First-principles data

Lu3ZrO (Pm-3m, No. 221) / r²SCAN / DOS within ~0.2 eV of EF: 1.275 states/eV per atom / G_VRH: 36.39 GPa / E_Hill: 95.43 GPa / stiffness matrix element C11: 106.7 GPa / stiffness matrix element C12: 72.94 GPa / stiffness matrix element C44: 60.46 GPa
Zr3Ag2AuAl3 (P-62m) / HSE / DOS within ~0.2 eV of EF: 0.388 states/eV per atom